At the TASK level, near-interfacial H_i defect in an a-HfO$_2$/a-InGa$_3$Zn$_2$O$_8$ stack (depth of 3.8 Å in amorphous HfO$_2$ from interface 2, 1 O neighbor(s) in charge state +1, 3 Hf neighbor(s) in charge state -1) (remark: one site in one model; one charge is only metastable; the same calculation in HSE06 missed its lab check) shows an E(+1/0) − E$_V$, with E$_V$ of amorphous InGa$_3$Zn$_2$O$_8$ of 4.80 eV.
At the TASK level, an O vacancy with added NH near the interface of amorphous Al2O3 on amorphous InGa3Zn2O8 (0.3 Å into the amorphous InGa3Zn2O8 from interface 1) (remark: one site in one model; one charge is only metastable; the glass itself may hold the carrier; the passivant doesn't stay bonded at the defect; the same calculation in HSE06 missed its lab check) shows an E(+2/+1) − E$_V$, with E$_V$ of amorphous InGa$_3$Zn$_2$O$_8$ of -0.19 eV.